DFT results

gas-phase dissociative ionization e⁻ + Htriaz → (CH3)2CHNN + NHiPr⁺ (rearranged) + 2 e⁻, parent molecule: 1,3-diisopropyltriazene by ωB97M-V//ωB97X-D3(BJ) => reaction threshold energy from thermochemistry at 0 K 6.74 eV
gas-phase electron-impact dissociative ionization e + SiClBr₃ → SiClBr₂⁺ + Br + 2e by B2GP-PLYP-D3(BJ)//ωB97X-D3(BJ) (remark: not checked against measurements) => reaction threshold energy from thermochemistry at 0 K 11.41 eV